Calculated properties

hydroxylated α-Al2O3(0001) surface with 15.3 bridging OH groups per nm², band of the O-H stretch of OH bonded to two Al (3 modes per cell) at the reacting site after the step O-H* + HfI4 → O-HfI3* + HI, 1.4 nm² cell by rev-vdW-DF2 (remark: the product may have lower forms) => mean length of the stretching bonds 0.973 Å
Sr-doped polar orthorhombic Hf0.5Zr0.5O2 (Pca2₁) with Sr on 6.25% of cation sites and charge-compensating vacancies on 3.12% of O sites, (111) film at +2% biaxial strain, one quasi-random Hf15Zr15Sr2O62 cell, uniform polarization reversal with oxygen crossing the cation planes, through Pbcm by LDA (remark: not checked against measurements) => switching barrier 141.0 meV per formula unit, energy of the reversed state relative to the start, with the dopants left in place 0.8 meV per formula unit, spontaneous polarization (half the charge switched along c) 66.1 μC/cm²
chlorine incorporated in place of oxygen in an amorphous oxide of In, Ga and Zn in the atomic ratio 3:1:1, at an O site originally bonded to In at 2.10 Å, In at 2.18 Å, In at 2.23 Å, In at 2.40 Å by r2SCAN (remark: a learned potential made the glass; not checked against measurements; one site in one model; includes a lasting rearrangement of the glass) => Fermi level, counted upwards from the conduction band minimum, at which the ion takes two electrons and parts into a neutral O vacancy and a distant ion (charge +1) 1.61 eV
a-InGaO (In:Ga = 2:1), O atom (bonded to 3 In and 1 Ga at 1.93 to 2.28 Å), defect-free, quenched sample 7 by LAK on r2SCAN geometries (remark: such values missed their lab check; a learned potential made the glass) => quadrupole coupling C_Q of ¹⁷O 3.11 MHz
the gas-phase ligand exchange TiH2Cl2 + SiH4 → TiH3Cl + SiH3Cl by collision-limit rate theory on r2SCAN-D4//ωB97X-D3(BJ) (remark: not checked against measurements; no saddle was found, and the real rate may be far lower; the pair may lose H2 instead; one step's saddle wasn't found in DFT) => log10 of an upper bound on the rate constant in cm³ molecule⁻¹ s⁻¹ (100 °C, high-pressure limit) -27.3, log10 of an upper bound on the rate constant in cm³ molecule⁻¹ s⁻¹ (200 °C, high-pressure limit) -23.3, log10 of an upper bound on the rate constant in cm³ molecule⁻¹ s⁻¹ (300 °C, high-pressure limit) -20.8, log10 of an upper bound on the rate constant in cm³ molecule⁻¹ s⁻¹ (400 °C, high-pressure limit) -18.9
hexagonal GaN, As on the N site neighboring As on the N site, charge +1, spin 1/2, about Cs symmetry, nucleus: Ga with 3 N at 1.92 to 1.93 Å and 1 As at 2.29 Å, 2.29 Å from the atom with the most spin, mean of 2 alike by HSE06 (remark: the isotropic part lacks core polarization) => isotropic ⁶⁹Ga hyperfine coupling a -24.8 MHz, axial ⁶⁹Ga hyperfine coupling b (A∥ = a + 2b) -1.09 MHz
amorphous oxide with a metal composition of In:Ga:Zn = 2:3:1, O atom (neighbours Ga at 1.96 Å (which has 5 O), Zn at 1.98 Å (4 O), In at 2.07 Å (5 O), In at 2.48 Å (6 O)), defect-free, quenched sample 2, 1 eV broadening, energy scale calibrated to ZnO's measured peak by r2SCAN with half a core hole (remark: not checked against measurements; a learned potential made the glass) => peak cross-section of the O K-edge absorption (1st of 3 peaks) 1.00 Mb, peak cross-section of the O K-edge absorption (2nd of 3 peaks) 0.93 Mb, peak cross-section of the O K-edge absorption (3rd of 3 peaks) 0.53 Mb
the reaction CHCHCHCHCHCH* → CHCHCHCHCCH* + H* on W(110) by harmonic transition-state theory on RPBE//rev-vdW-DF2 => log10 of the forward rate constant in s⁻¹ (200 °C) 12.0, log10 of the forward rate constant in s⁻¹ (300 °C) 12.2, log10 of the forward rate constant in s⁻¹ (400 °C) 12.3, log10 of the backward rate constant in s⁻¹ (300 °C, per site at unit coverages) 2.9
step NH* + O* → OH* + N* on the (100) facet of Ir by RPBE//rev-vdW-DF2 => activation barrier from the separately adsorbed reactants 0.43 eV
bare monoclinic ZrO2(001), ordered monolayer of the thiol C4H10S (R-SH → RS* + H*, R = butyl, H* on a surface anion), 2.48 molecules per nm², 2 per cell by rev-vdW-DF2 (remark: this kind of calculation missed its lab check; such tilts were far too large) => mean tilt of the tails from the surface normal 60.5 degrees
MoP [No. 187], Au diffusing by the vacancy mechanism, on P's site, paired with a vacancy of P by r2SCAN => Bader charge of Au (at the transition state) -0.82 e, magnetic moment of Au (at the transition state) 0 μB, relaxation volume (at the transition state) 5.4 Å³, shortest Au-Mo distance (at the transition state) 2.57 Å, shortest Au-P distance (at the transition state) 3.15 Å
a free-standing (111) film of 6 cation layers cut from polar orthorhombic (Pca21) HfO2, polar axis c, 1×2 cell, with 2 × (OH⁻ added on the positive face and H⁺ added on the negative face), doped with 1 Si for Hf per 90 Å² cell, dopants in the outermost cation layer at the polarization's positive face by one-shot HSE06 on r2SCAN+rVV10 orbitals and geometries (remark: not checked against measurements) => solution energy (taking up α-cristobalite and giving off monoclinic HfO2) 0.626 eV per Si